Calculated properties

| compound | space group | functional | r2SCAN saturation magnetization μ_0M_s [T] |
|---|---|---|---|
| Sr2NiZn2As3 | P63/mmc | DFT (r2SCAN) | 0.02 |